Computed values

formula, space group, case, method, remark, result
(1 0 0) InGa2As3 surface, "Imm2, #44", 6.1 Å slab, PBE, -, surface energy 0.5 J/m2
(0001) C40 HfSn2 surface, -, 10.1 Å slab, PBEsol, -, mean distance to the nearest neighbour 2.929 Å; distance between the film's outermost nuclei 7.830 Å; shortest distance between two atoms 2.868 Å
In3SbS4, "I-43m, #217", -, PET-MAD-S 1.6 (machine-learned potential), -, volume 27 Å³/atom
NbWTe4, "P-6m2, #187", "As-for-Te substitution (As_Te) (next to 3 W), 1 in every 16 substituted", r²SCAN, "doubtful: the average over energy may be far from the value at the Fermi level itself, and can even change the other way", density of states within about 0.4 eV of the Fermi level 0.514 states/eV per atom